Calculated properties

PBE gives a Si-on-Sb substitution (Si(Sb)) in CdAgSb (space group F-43m, No. 216) (1 in 8) (remark: doubtful) a substitutional energy of 1.04 eV.